{"formula": "clean Cu(111) vs. AlN(0001) with 75% of the top-layer Al atoms capped by NH2 and the other 25% by NH3", "case": "initial uptake of HfI4 with no inhibitor, precursor pressure of 10 Pa", "xc": "transition-state theory on optB88-vdW//r2SCAN+rVV10 (no better than guessing on published processes)", "remark": "r2SCAN+rVV10 missed its lab check on sticking probabilities; first steps on ideal surfaces, not a film's selectivity; this approach missed its lab check on selectivity; uptake on Cu(111) may be too high", "base-10 logarithm of the uptake rate on Cu(111) relative to AlN at 150 °C": 0.0, "base-10 logarithm of the uptake rate on Cu(111) relative to AlN at 250 °C": 0.0, "base-10 logarithm of the uptake rate on Cu(111) relative to AlN at 350 °C": -0.8}